Q: What does HSE06 give for LaScSb2O6 (R3m)?
A: The theoretical electronic band gap is 4.58 eV.

Task: estimate the HSE06@PBE result for a free-standing 2D crystal of Bi2SeTe2 (R3m) (3-layer slab).
Answer: theoretical electronic band gap 0.59 eV
Experiment gives Bi2SeTe2 (R-3m) a band gap of 0.3 eV (n-type).